Simulation summary

Formula; Space group; Theory; Remark; Result
LaScRhSi₂; I4̄m2; HSE06; doubtful: it includes the strain energy of another functional's geometry; ΔEf -1.04 eV per atom
In₄N₃P; P4̄3m; LDA; -; calculated bandgap energy 0.00 eV